## ordered HfS$_{2}$Br$_{1.5}$Cl$_{0.5}$ in P1, No. 1
HISS results
theoretical energy band gap: 2.99 eV

## LuAuO2 in R-3m
N12 results
remark: without LO-TO splitting
highest optical phonon frequency at Γ: 652 cm^-1

## ZrMoC in P31m
MS1 results
density of states within about 0.2 eV of the Fermi energy: 0.592 states/eV per atom

## Rb2PdAsP in P21/m, +2.4% biaxial strain in the (001) plane, other dimensions held
PBEsol results
theoretical energy band gap: 0.93 eV

## Zr2N2O in I4/mmm
LDA results
E$_{form}$: -2.43 eV/atom

## W-Ir-Ni compound W$_{2}$IrNi in P4/mmm, No. 123
LDA results
density of states within about 0.2 eV of the Fermi energy: 0.821 states/eV per atom
average Fermi velocity: 4.199 10⁵ m/s

## La-Pd-Ir-Al compound La$_{2}$PdIrAl$_{4}$ in Amm2, No. 38
HSE12+SOC results
density of states within about 0.2 eV of the Fermi energy: 0.462 states/eV per atom

## MgLi2SnSSe3 in Cm
PET-OMat-S (machine-learned potential) results
lowest zone-center optical phonon frequency (negative if imaginary): 69.14 cm^-1

## Mn-Pd-Pb compound MnPd$_{2}$Pb in Fm-3m, No. 225, -1.2% (001) biaxial strain
LAK results
magnetic moment: 1.12 Bohr magnetons per atom

## SrScInSnO$_{6}$ in R3, No. 146
PBEsol results
m$_{e}$*: 0.33 m_e

## AsOF in P-1, No. 2, under an applied pressure of 8 GPa
r2SCAN+D3(BJ) results
length of lattice vector b: 4.403 Å
c-axis length: 4.599 Å
crystal density: 5.010 g/cm3
avg. NN distance r$_{NN}$: 1.780 Å
minimum first-shell coordination distance d$_{min}$ of F: 1.777 Å
largest F–ligand distance in the first coordination shell: 1.777 Å

## calcium lanthanum silver sulfide CaLaAgS$_{3}$ in P2$_{1}$/m, No. 11
PBEsol results
m$_{e}$*: 0.47 m_e

## Ag-Au-Sn compound AgAuSn in I4mm, No. 107
r2SCAN+rVV10 results
remark: doubtful: it includes the strain energy of another functional's geometry
energy difference ΔE with respect to the F-43m phase: 14.39 meV/atom

## Hf-Ir-Ga compound HfIrGa in F-43m, No. 216
PBEsol results
density of states within about 0.2 eV of the Fermi energy: 1.608 states/eV per atom
average Fermi velocity: 2.284 10⁵ m/s

## strontium calcium telluride SrCa$_{2}$Te$_{3}$ in P-3m1, No. 164
optB88-vdW results
theoretical energy band gap: 1.85 eV

## CaAuZn2Pb in I4mm
HSE06 results
theoretical energy band gap: 0.00 eV

## ordered Na$_{0.5}$Li$_{0.5}$NbO$_{2}$ in P-6m2, No. 187, superlattice with 2/2 periodicity
PET-MAD-S 1.6 (machine-learned potential) results
isotropic shear modulus μ (Hill approximation): 93.58 GPa
Hill-averaged Young's modulus: 228.3 GPa
Poisson's ratio (Voigt–Reuss–Hill average): 0.220
longitudinal wave velocity of the polycrystalline aggregate: 6.781 km/s
polycrystalline transverse sound velocity: 4.064 km/s
Debye temperature derived from elastic moduli: 616.3 K

## Hf$_{3}$Ti$_{3}$MoW$_{2}$Cu$_{3}$ in Imm2, No. 44
PBEsol results
theoretical energy band gap: 0.00 eV

## Y-Pt-Cu compound Y$_{2}$PtCu in Amm2, No. 38
r2SCAN results
density of states within about 0.2 eV of the Fermi energy: 0.604 states/eV per atom
average Fermi velocity: 4.389 10⁵ m/s
direction-averaged Drude plasma frequency: 4.037 eV
direction-averaged ρλ: 16.04 10⁻¹⁶ Ω m²

## hafnium niobium carbide Hf$_{3}$NbC$_{4}$ in Pm-3m, No. 221, in the unit cell of Hf$_{3}$ZrC$_{4}$
LAK results
density of states within about 0.2 eV of the Fermi energy: 0.179 states/eV per atom

## CdHe$_{2}$HfF$_{6}$ in Fm-3m, No. 225
PBEsol results
bulk modulus: 75 GPa

## titanium zirconium carbide Ti$_{4}$ZrC$_{4}$ in I4/m, No. 87
GFN1-xTB (tight binding) results
isotropic shear modulus μ (Hill approximation): 110.2 GPa
Hill-averaged Young's modulus: 282.6 GPa
elastic stiffness c11: 368.2 GPa
elastic stiffness c12: 127.0 GPa
elastic stiffness c13: 141.9 GPa
elastic stiffness c33: 391.4 GPa

## BaYF5 in P4/mmm, -1.5% biaxial strain in the (001) plane
HSE06+BSE results
lowest direct exciton binding energy: 1.199 eV
refractive index at 589 nm including excitonic effects: 1.688

## Mn3GaN in P-4m2, on the lattice of Mn3AgN
HSE06 results
theoretical energy band gap: 0.00 eV